HSE run on Si dangling bond (backed by two O and one Si) with added S near the interface of SiO2 on Si(001) (model 2), 0.9 Å into the a-SiO2 from interface 1 (remark: one site in one model; the defect moves or rebonds away from this site; the site was built around H, so may be tight; a lower structure may be missing; the passivant also bonds to other atoms; not checked against measurements) finished: energy released on binding a free S atom, with the defect in charge state +1 both before and after = 0.55 eV
r²SCAN run on S added to a regular Si-Si bond near the interface of SiO2 on Si-strained Si0.75Ge0.25(001), d_int = 1.6 Å (in Si0.75Ge0.25, from interface #1) (remark: one site in one model; not checked against measurements) finished: energy released on binding a free S atom, with the defect in charge state 0 both before and after = 3.64 eV, S binding energy Eb (free-atom reference, EF at the Si0.75Ge0.25 VBM, positive = bound) = 3.64 eV, binding energy relative to an isolated S atom with the Fermi level at midgap of Si0.75Ge0.25 (positive = bound) = 3.64 eV, S removal energy referenced to the free atom at EF = Ev + Eg of Si0.75Ge0.25 (positive if bound) = 3.64 eV
r²SCAN run on an O vacancy with added S near the interface of amorphous HfO2 on amorphous In3GaZn2O8, 0.1 Å into the amorphous HfO2 from interface 1 (remark: one site in one model; a lower state of another sort isn't counted; a lower structure may be missing; the defect moves or rebonds away from this site; includes a wider rearrangement of the stack; its depth differs with its charge; not checked against measurements) finished: dissociation energy for release of a free S atom, EF at midgap of a-In3GaZn2O8 = 1.79 eV
HISS run on regular Si-Si bond plus S near the Si4O5N2-on-Si(001) interface, 1.0 angstroms inside the silicon from interface 1 (remark: one site in one model; not checked against measurements) finished: energy released on binding a free S atom, with the defect in charge state 0 both before and after = 3.57 eV, S binding energy with respect to the isolated atom, Fermi energy at the valence-band edge of Si (positive if binding is favourable) = 3.57 eV, Eb vs. free S atom (EF at Si midgap, positive if bound) = 3.57 eV, binding energy Eb with respect to a free S atom (EF at the Si CBM, Eb > 0 if bound) = 3.57 eV